DFT results

Crystal; Space group; Theory; Result
AgBiZrS4; Imma; r²SCAN shifted to the HSE06 gap; "calculated onset above band gap 0.61 eV; onset of direct absorption at 10 per μm 2.41 eV; direct absorption at 589 nm 3.6 per μm; efficiency of an ideal solar cell 0.5 μm thick by direct absorption 16.7 %"
TmPtGe2; Immm; r²SCAN; "interband ε2 (3 eV) 15; interband ε2 (5 eV) 10"